Simulation summary

NiAuSi4 [P4/mmm], at a pressure of 1.5 GPa by DFT-PBEsol (remark: doubtful) => density of states within about 0.2 eV of the Fermi level 0.373 states/eV per atom
indium arsenate (InAsO4) [P3121] by MACE-MPA-0 (machine-learned potential) => elastic constant C44 14.88 GPa, Poisson's ratio (Hill average) 0.232, longitudinal speed of sound in a polycrystal 2.995 km/s, transverse speed of sound in a polycrystal 1.768 km/s, elastic Debye temperature 225.3 K
SrMn9P5 [P63/mmc] by DFT-PBE => largest spin moment on one atom 1.580 μB
IGZO (InGaZnO4) [R3m], ε_biax = +1.5% in the (0001) plane by HSE06@PBE => calculated smallest direct gap 2.829 eV [observed: unstrained InGaZnO4 (R-3m): band gap = 3.5 eV (single crystal)]